| Compound | Symmetry | System | Theory | Remark | Result |
|---|---|---|---|---|---|
| AgTl4Br3I2 | C2/m | on the lattice of Tl4InBr3I2 | HSE06 | - | calculated band gap 3.14 eV |
| ZnAgCuSiSe4 | I-4 | - | PET-OMat-S (machine-learned potential) | - | Hill shear modulus 22.08 GPa; aggregate Young's modulus Y (VRH) 58.67 GPa; highest zone-center phonon frequency of the computed cell 379.4 cm^-1; E_mix (ref. Cu2ZnSiSe4 and Ag2ZnSiSe4, both I-42m) 8.911 meV per atom; Voigt-Reuss-Hill Poisson ratio ν_VRH 0.329; polycrystalline longitudinal sound velocity 4.093 km s⁻¹ |
| TiZrCa2O6 | C2/m | - | r2SCAN+D3(BJ)-ATM | - | min. optical phonon freq. at Γ (imag. as negative) 70.88 cm^-1; ⟨ε∞⟩ 4.837; n_avg (long-wavelength limit, mean over directions) 2.199 |
| AgBa2As | R3m | on the lattice of Ba2AgP | PBEsol | - | calculated lowest direct bandgap 0.792 eV |
| Al3As2Bi | Imm2 | - | LDA | - | calculated band gap 0.47 eV |
| Mn2CoGa | F-43m | +3.6% biaxial strain in the (001) plane | LDA | doubtful | cell volume per atom 11.2 Å3/atom |
| CdAg2SiSe3Te | Cm | +3% biaxial strain in the (100) plane | HSE06 | - | calculated lowest direct bandgap 1.242 eV; ΔE vs. the undeformed cell 11.47 meV per atom; average of the two in-plane principal stresses (tension taken as positive) 2.215 GPa |
| InZnTiNb | P4mm | - | TPSS | - | cell volume per atom 17.2 Å3/atom |
| AgLaBaS3 | Cmcm | +1.5% uniaxial strain along [001] | PBEsol | - | cell volume per atom 25.3 Å3/atom |
| CoTiGe | P-62m | -3.6% uniaxial strain along [11-20], other dimensions held | optB88-vdW | - | electronic DOS in a window of about ±0.2 eV centered on the Fermi energy 0.825 states/eV per atom; DOS spin polarization near EF 2.19 %; largest local spin magnetic moment μ_spin 0.047 Bohr magnetons |
| Ni2Sc2Ge | Immm | - | r2SCAN+rVV10 | - | cell volume per atom 15.5 Å3/atom |
| MgCN2 (magnesium carbodiimide) | R-3m | +2% uniaxial strain along [0001] | HSE06+BSE | - | electron–hole binding energy of the lowest direct excitonic state 1.759 eV; photon energy of the first optically allowed exciton resonance 5.412 eV; index of refraction n at a wavelength of 589 nm accounting for electron-hole attraction 1.923 |
| AgGa4AlTe8 | P-42m | - | SevenNet-l3i5+D3(BJ) (machine-learned potential) | - | single-crystal elastic constant C44 24.45 GPa; Voigt-Reuss-Hill Poisson ratio ν_VRH 0.283; polycrystalline longitudinal sound velocity 3.269 km s⁻¹; transverse wave speed cT in a polycrystalline solid 1.800 km s⁻¹; θD^el 191.6 K |
| GeS2 (germanium(IV) sulfide) | P3_121 | +0.75% biaxial strain in the (0001) plane | CHGNet 0.3.0 (machine-learned potential) | without LO-TO splitting | top zone-centre optical mode 334 cm^-1 |
| Ag4Si | Im-3m | - | PBEsol | without LO-TO splitting | top zone-centre optical mode 326 cm^-1 |
| L21 Co2TiGe | - | -1% biaxial strain in the (110) plane | LDA | doubtful | ΔE vs. the undeformed cell 2.680 meV per atom; average of the two in-plane principal stresses (tension taken as positive) -3.600 GPa |
| AgCdAsS4 | I-4 | on the lattice of AgZnAsS4 | r2SCAN | - | calculated band gap 1.85 eV |
| AlSc3N4 | Pm-3m | at 8 GPa | HSE06 | - | calculated lowest direct bandgap 1.379 eV |
| Si5C3Ge2 | I-4m2 | -0.8% biaxial strain in the (001) plane | r2SCAN-L | - | cell volume per atom 13.9 Å3/atom |
| GaCd2LiS4 | I-42m | - | PBEsol | - | calculated lowest direct bandgap 1.957 eV |
| Ac2SrS2H4 | I4/mmm | - | M06-2X | - | calculated lowest direct bandgap 5.298 eV |
| Ni2HfSi2 | I4/mmm | - | vdW-DF2 | - | electronic DOS in a window of about ±0.2 eV centered on the Fermi energy 0.536 states/eV per atom |
| Rh3Sc2Ca | P4/mmm | on the lattice of CaSc2Pt3 | HSE06 | - | electronic DOS in a window of about ±0.2 eV centered on the Fermi energy 0.326 states/eV per atom |
| MoTiS4 | Pm | - | HSE12 | - | calculated band gap 0.00 eV |